Computed values

We ran DFT (PBEsol) on Rb3CoH6 (Fm-3m) (remark: without LO-TO splitting) and found that its top zone-centre optical mode is 1849 cm-1.
When Fe4CoSn2 (R-3m) is calculated with MACE-MPA-0 (machine-learned potential) (remark: without LO-TO splitting), the top zone-centre optical mode is 221 cm-1.